DFT results

| Crystal | Symmetry | Case | Method | Result |
|---|---|---|---|---|
| rocksalt CdO | - | - | PET-OMat-S (machine-learned potential) | polycrystalline shear modulus in the Voigt-Reuss-Hill approximation 42.26 GPa; Hill-averaged Young's modulus 113.7 GPa; elastic constant C11 174.8 GPa; elastic constant C12 96.48 GPa; elastic constant C44 44.48 GPa; Poisson's ratio νH in the Hill approximation 0.345 |
| NbSi3C4 | P3m1 | - | MACE-MPA-0 (machine-learned potential) | elastic constant C44 76.30 GPa |
| Ga2In2P3As | R3m, No. 160 | biaxial ε∥ = -1.5%, (0001) plane | RPBE | calculated electronic band gap 0.0 eV |
| ZrNbCN | P4/mmm, No. 123 | uniaxial strain ε = -1% along [100] | PBEsol | unit-cell parameter c 4.540 angstrom; calculated density 7.703 g/cc; mean nearest-neighbour (NN) spacing 2.234 angstrom; minimum distance from Nb to its nearest neighbors 2.234 angstrom; longest Nb bond length in the first coordination shell 2.270 angstrom; average transverse strain 0.265 % |